Simulation summary

[r2SCAN] ScAu6Zn8 [R-3]: field gradient Vzz (Sc) = 5.52 ×10²¹ V/m², field gradient's asymmetry (Sc) = 0.00, quadrupole coupling size (Sc) = 29.4 MHz, highest NQR line (Sc) = 6.29 MHz